Calculated properties

At the DFT (LDA) level, VMnFeIn [F-43m] (constrained to the VMnFeAl lattice) shows an average DOS within approximately ±0.2 eV of the Fermi level of 0.880 states/eV per atom, an average Fermi velocity of 1.818 10⁵ m/s, an electron spin polarization in an energy window around E<sub>F</sub> of -36.35 % and a largest local spin magnetic moment μ<sub>spin</sub> of 0.438 μB.
According to DFT (LDA), Co<sub>4</sub>Au<sub>5</sub>In [P4/mmm] has an average DOS within approximately ±0.2 eV of the Fermi level of 1.233 states/eV per atom, an electron spin polarization in an energy window around E<sub>F</sub> of -71.83 % and a largest local spin magnetic moment μ<sub>spin</sub> of 1.579 μB.
According to DFT (LDA), Rh<sub>2</sub>NiPtAl<sub>4</sub> [Amm2] (at p = 10 GPa) (remark: doubtful: the average over energy may be far from the value at the Fermi level itself, and can even change the other way) has an average DOS within approximately ±0.2 eV of the Fermi level of 0.370 states/eV per atom.
According to rVV10, ZrSnPtSe<sub>6</sub> [P3m1] (+3% biaxial strain in (0001), no Poisson relaxation) has an average DOS within approximately ±0.2 eV of the Fermi level of 0.162 states/eV per atom, an E<sub>strain</sub> of 19.28 meV per atom and a mean biaxial stress (tension positive) of 3.842 GPa.
At the DFT-PBEsol level, TaPt6Ga [P4/mmm] shows an average DOS within approximately ±0.2 eV of the Fermi level of 0.215 states/eV per atom, a VRH shear modulus G of 99.32 GPa, a VRH-averaged elastic modulus E of 264.6 GPa, an elastic stiffness coefficient c<sub>11</sub> of 371.0 GPa, an elastic stiffness coefficient c<sub>12</sub> of 215.1 GPa and an elastic stiffness coefficient c<sub>13</sub> of 209.2 GPa.
According to DFT-PBEsol, HfWN [P4/nmm] has an average DOS within approximately ±0.2 eV of the Fermi level of 0.419 states/eV per atom, a VRH shear modulus G of 162.4 GPa, a VRH-averaged elastic modulus E of 410.1 GPa, an elastic stiffness coefficient c<sub>11</sub> of 497.6 GPa, an elastic stiffness coefficient c<sub>12</sub> of 180.6 GPa and an elastic stiffness coefficient c<sub>13</sub> of 174.6 GPa.
According to r2SCAN+D3(BJ), ZrTe<sub>2</sub> [P6<sub>3</sub>mc] (+3.6% strain along [11-20], no Poisson relaxation) has an average DOS within approximately ±0.2 eV of the Fermi level of 0.205 states/eV per atom, an E<sub>strain</sub> of 8.698 meV per atom and a uniaxial stress (tension positive) of 2.436 GPa.
At the DFT (LDA) level, Au<sub>2</sub>CuSn [Fm-3m] (at p = 4 GPa) shows an average DOS within approximately ±0.2 eV of the Fermi level of 0.269 states/eV per atom and an average Fermi velocity of 9.077 10⁵ m/s.
According to DFT-r2SCAN, B19 TiPd (-3.6% strain along [100], no Poisson relaxation) has an average DOS within approximately ±0.2 eV of the Fermi level of 1.011 states/eV per atom, an average Fermi velocity of 3.211 10⁵ m/s and a uniaxial stress (tension positive) of -10.69 GPa.
At the MS-PBEl level, Mg<sub>2</sub>Ir<sub>3</sub>Ga [R-3m] shows an average DOS within approximately ±0.2 eV of the Fermi level of 0.964 states/eV per atom.
At the AM05 level, A15 Nb<sub>3</sub>Sn shows an average DOS within approximately ±0.2 eV of the Fermi level of 1.495 states/eV per atom.
At the rev-vdW-DF2 level, MoPbO<sub>2</sub> [P3m1] shows an average DOS within approximately ±0.2 eV of the Fermi level of 0.469 states/eV per atom and an average Fermi velocity of 4.962 10⁵ m/s.